Simulation summary

| Compound | Case | Functional | Remark | Result |
|---|---|---|---|---|
| thermal ALD of NiSi on Ni/Si-terminated NiSi(111) from Ni(acac)2, then SiH3CH3 | doses: 10 Pa for 2 s then 100 Pa for 10 s, with 5 s purges, acac: acetylacetonate | a mean-field microkinetic model on rev-vdW-DF2 (worse than guessing on published processes) | this model missed its lab check; growth from the precursor alone may be false; the model has no sink for the precursor's carbon, so any that stays limits growth; saturation is unsure, as dense layers rebuild the surface; no growth of NiSi, with solid C favoured; that may be false, as this functional puts deposition too far uphill | net Ni growth per cycle (200 °C) 0.00 atoms/nm²; net Si growth per cycle (200 °C) 0.00 atoms/nm²; net Ni growth per cycle (400 °C) 0.00 atoms/nm²; net Si growth per cycle (400 °C) 0.00 atoms/nm² |
| thermal ALD of Ni2Si on Ni-terminated δ-Ni2Si(100) (axes b < a < c) from Ni(tmeda)Cl2, then Si3H8 | doses: 10 Pa for 2 s then 100 Pa for 10 s, with 5 s purges, tmeda: tetramethylethylenediamine | a mean-field microkinetic model on rev-vdW-DF2 (worse than guessing on published processes) | this model missed its lab check; growth from the precursor alone may be false; the model has no sink for the precursor's carbon, so any that stays limits growth; some by-products' volatility is assumed; saturation is unsure, as dense layers rebuild the surface; by-products leave only because the model's crowding weakens their binding; unlimited, CVD-like growth from an endless supply of gas, off the film's composition, with solid C favoured; the amount may depend on the film's assumed reach | net Ni growth per cycle (300 °C) 31 atoms/nm²; net Si growth per cycle (300 °C) 62 atoms/nm²; net Ni growth per cycle (400 °C) 47 atoms/nm²; net Si growth per cycle (400 °C) 94 atoms/nm² |
| thermal atomic layer deposition of NiSi2 from NiCl2 followed by SiH3CH3 on the Si-terminated NiSi2(111) surface | doses: 10 Pa for 2 s then 100 Pa for 10 s, with 5 s purges | a mean-field microkinetic model on optB88-vdW//rev-vdW-DF2 (worse than guessing on published processes) | this model missed its lab check; growth from the precursor alone may be false; some by-products' volatility is assumed; saturation is unsure, as dense layers rebuild the surface; self-limited growth, off the film's composition; the amount may depend on the film's assumed reach | net Ni growth per cycle (400 °C) 15 atoms/nm²; net Si growth per cycle (400 °C) 10 atoms/nm² |